NbVCoPt (Pmmm)
functional: r2SCAN
unscreened intraband plasma energy: 4.44 eV
lowest plasmon frequency: 13.57 eV
LSPR quality factor −ε′/ε″ (λ = 633 nm): 0.08
solar absorptance αs (opaque): 36 %
visible transmittance T_vis at a film thickness of 10 nm: 16 %
mean ε2 over 800–2500 nm (interband only, no Drude term): 55

CaLaRh4Ge4 (P4/mmm)
functional: r2SCAN
unscreened intraband plasma energy: 3.90 eV
smallest principal value of unscreened ħω_p: 3.32 eV
lowest plasmon frequency: 14.16 eV
solar absorptance αs (opaque): 46 %
visible transmittance T_vis at a film thickness of 10 nm: 33 %
bandwidth of hyperbolic dispersion: 0.00 eV

Sr2Ag3Ga (Fmmm)
functional: r2SCAN
unscreened intraband plasma energy: 3.85 eV
smallest principal value of unscreened ħω_p: 3.23 eV
lowest plasmon frequency: 8.37 eV
LSPR quality factor −ε′/ε″ (λ = 633 nm): 1.3
solar absorptance αs (opaque): 32 %
visible transmittance T_vis at a film thickness of 10 nm: 44 %

ZrTiZn2 (P4/mmm)
functional: r2SCAN
unscreened intraband plasma energy: 1.87 eV
smallest principal value of unscreened ħω_p: 1.71 eV
lowest plasmon frequency: 15.21 eV
LSPR quality factor −ε′/ε″ (λ = 633 nm): 0.05
solar absorptance αs (opaque): 44 %
visible transmittance T_vis at a film thickness of 10 nm: 23 %

YPd3As2 (P-3m1)
functional: r2SCAN
unscreened intraband plasma energy: 5.14 eV
smallest principal value of unscreened ħω_p: 4.66 eV
lowest plasmon frequency: 14.74 eV
LSPR quality factor −ε′/ε″ (λ = 633 nm): 0.11
solar absorptance αs (opaque): 42 %
visible transmittance T_vis at a film thickness of 10 nm: 45 %

Mn4CoRu (Cmmm)
functional: r2SCAN
unscreened intraband plasma energy: 3.95 eV
smallest principal value of unscreened ħω_p: 2.87 eV
lowest plasmon frequency: 12.97 eV
solar absorptance αs (opaque): 41 %
visible transmittance T_vis at a film thickness of 10 nm: 15 %
bandwidth of hyperbolic dispersion: 0.00 eV

Sc2Co2In (Cmmm)
functional: r2SCAN
unscreened intraband plasma energy: 4.19 eV
smallest principal value of unscreened ħω_p: 2.66 eV
lowest plasmon frequency: 13.36 eV
solar absorptance αs (opaque): 45 %
visible transmittance T_vis at a film thickness of 10 nm: 25 %
bandwidth of hyperbolic dispersion: 0.00 eV

Ba6O3NF2 (C2/m)
functional: r2SCAN
unscreened intraband plasma energy: 2.74 eV
smallest principal value of unscreened ħω_p: 2.66 eV
lowest plasmon frequency: 1.39 eV
width of the transparent region above the plasmon frequency: 0.74 eV
solar absorptance αs (opaque): 71 %
visible transmittance T_vis at a film thickness of 10 nm: 88 %

Mg3Au4Al7 (C2/m)
functional: r2SCAN
unscreened intraband plasma energy: 5.62 eV
smallest principal value of unscreened ħω_p: 4.83 eV
lowest plasmon frequency: 14.65 eV
LSPR quality factor −ε′/ε″ (λ = 633 nm): 0.54
solar absorptance αs (opaque): 27 %
visible transmittance T_vis at a film thickness of 10 nm: 16 %

La2Ni2Zn3Al (Cm)
functional: r2SCAN
unscreened intraband plasma energy: 3.22 eV
smallest principal value of unscreened ħω_p: 2.57 eV
lowest plasmon frequency: 13.05 eV
solar absorptance αs (opaque): 41 %
visible transmittance T_vis at a film thickness of 10 nm: 19 %
bandwidth of hyperbolic dispersion: 0.00 eV

Y4As3Te (Pmmm)
functional: r2SCAN+rVV10
unscreened intraband plasma energy: 3.65 eV
smallest principal value of unscreened ħω_p: 3.37 eV
lowest plasmon frequency: 1.13 eV
width of the transparent region above the plasmon frequency: 0.23 eV
solar absorptance αs (opaque): 64 %
visible transmittance T_vis at a film thickness of 10 nm: 47 %

Y3Mg3Rh2Ag (P-62m)
functional: r2SCAN
unscreened intraband plasma energy: 3.32 eV
smallest principal value of unscreened ħω_p: 2.82 eV
lowest plasmon frequency: 11.81 eV
LSPR quality factor −ε′/ε″ (λ = 633 nm): 0.26
solar absorptance αs (opaque): 35 %
visible transmittance T_vis at a film thickness of 10 nm: 25 %

Zr2Pd3Cu (P4mm)
functional: r2SCAN
unscreened intraband plasma energy: 4.01 eV
smallest principal value of unscreened ħω_p: 3.31 eV
lowest plasmon frequency: 11.13 eV
solar absorptance αs (opaque): 51 %
visible transmittance T_vis at a film thickness of 10 nm: 30 %
bandwidth of hyperbolic dispersion: 0.00 eV

Y2ScPd5Al2 (P4/mbm)
functional: r2SCAN
unscreened intraband plasma energy: 4.42 eV
smallest principal value of unscreened ħω_p: 3.81 eV
lowest plasmon frequency: 12.00 eV
LSPR quality factor −ε′/ε″ (λ = 633 nm): 0.60
solar absorptance αs (opaque): 39 %
visible transmittance T_vis at a film thickness of 10 nm: 50 %

Mg2Rh3Ge (P-3m1)
functional: r2SCAN
unscreened intraband plasma energy: 4.64 eV
smallest principal value of unscreened ħω_p: 3.93 eV
lowest plasmon frequency: 18.74 eV
solar absorptance αs (opaque): 44 %
visible transmittance T_vis at a film thickness of 10 nm: 27 %
bandwidth of hyperbolic dispersion: 0.00 eV

YAgGa (C2/m)
functional: r2SCAN
unscreened intraband plasma energy: 3.98 eV
smallest principal value of unscreened ħω_p: 3.30 eV
lowest plasmon frequency: 12.82 eV
LSPR quality factor −ε′/ε″ (λ = 633 nm): 0.32
solar absorptance αs (opaque): 43 %
visible transmittance T_vis at a film thickness of 10 nm: 36 %